Formula & Space group & Functional & Average DOS within approximately ±0.2 eV of the Fermi level [states/eV per atom] \\
\hline
Ag4Cu & C2/m & LDA & 0.267 \\